Calculations on IrCl(CO) adsorbed on Si-terminated IrSi(011) (axes b < a < c) precovered with 2.5 Cl per nm² (1.57 nm² cell) with rev-vdW-DF2 (remark: an adsorbed state may be short-lived) yield a minimum adsorbate–surface Ir–Si distance of 2.30 Å, a minimum Ir(ads)-Ir(surf) bond distance of 2.70 Å, an adsorbate Ir–C bond length of 1.87 Å, an adsorbate C–O bond length of 1.15 Å and an adsorbate Ir–Cl bond length of 2.37 Å.

With rev-vdW-DF2, we obtain for Ir(acac)(CO)₂ coadsorbed with preadsorbed Si (2.2 per nm²) on Ir(211) (1.82 nm² cell, acac: acetylacetonate) a minimum adsorbate–surface Ir–Si distance of 2.38 Å, a minimum Ir(ads)-Ir(surf) bond distance of 2.80 Å, a minimum adsorbate–surface C–Ir distance of 1.96 Å, a minimum adsorbate–surface O–Ir distance of 2.11 Å, a minimum adsorbate–surface O–Si distance of 1.93 Å and a r_max(C–C), adsorbate-internal bonds of 1.51 Å.